Simulation summary

At the r²SCAN level, Ti3Cr2Si3 in C2/m shows a magnetic moment per atom of 0.00 μB per atom.